DFT results

When O_i in a-InGaZnO4 (quench rate 270 K/ps) (charge -2, as an oxide ion, with O bonded to Ga at 1.79 Å, Ga at 1.88 Å, In at 2.23 Å) is calculated with r2SCAN meta-GGA (remark: a learned potential made the glass), the ω_max of the defect (harmonic, host fixed) is 724 cm⁻¹ and the q_Bader of that O is -1.31 e.